Calculated properties

Within transition-state theory on optB88-vdW//r²SCAN+rVV10 (no better than guessing on published processes), the initial uptake of MoCl5 after the inhibitor benzenethiol (100 Pa; a full layer wherever it stays) on bare Mo(110) versus amorphous Si3N4 with 4.3 NH2 and 4.3 NH per nm² (precursor partial pressure 10 Pa) (remark: r2SCAN+rVV10 missed its lab check on sticking probabilities; first steps on ideal surfaces, not a film's selectivity; one patch of a glass that a learned potential made; the slab has a lower form; this approach missed its lab check on selectivity; uptake on Mo(110) may be too high; uptake on Si3N4 may be too high) is found to have a log10 of the relative uptake rate on Mo(110) versus Si3N4 at 250 °C of 0.0.